Simulation summary

formula & space group & system & theory & remark & result \\
\hline
SnGeSi & P3m1 & -1% uniaxial strain along [11-20] & PBEsol & - & density of states within about 0.2 eV of the Fermi energy 0.046 states/eV per atom; E$_{strained}$ − E$_{unstrained}$ 0.776 meV atom⁻¹; uniaxial stress (+ tensile, − compressive) -0.970 GPa \\
InBAs$_{2}$ & P$\bar{4}$m2 & +4.5% biaxial strain in the (001) plane & PBEsol+D3(BJ) & - & average volume per atom 20.5 Å³ per atom \\
Cu$_{2}$CoGa & Fm$\bar{3}$m & - & MACE-MPA-0 (machine-learned potential) & without LO-TO splitting & highest-frequency Γ mode without LO–TO splitting 219 cm^-1 \\
YCl & R$\bar{3}$m & on the lattice of ScCl & PBE+D3(BJ) & - & ⟨d$_{NN}$⟩ 2.678 Å; average nearest-neighbor distance at the 3-coordinate Y site 2.678 Å \\
WMoS$_{3}$Se & P3m1 & - & PBE+D3(BJ) & - & average volume per atom 17.9 Å³ per atom \\
Sr$_{2}$Zn$_{2}$MnF$_{12}$ & P$\bar{1}$ & - & r2SCAN & - & net magnetization 0.18 μB per atom \\
SnHg3Se2Te2 & Pm & - & LDA & doubtful: it includes the strain energy of another functional's geometry & E$_{f}$ -0.17 eV atom⁻¹ \\
TiSnS$_{4}$ & P2/m & - & PBE+D3(BJ) & - & density ρ 3.981 g/cm^3; ⟨d$_{NN}$⟩ 2.467 Å; unit-cell edge length a 5.588 Å; unit-cell parameter b 3.524 Å; cell length c 6.246 Å; conventional-cell β 91.21 deg \\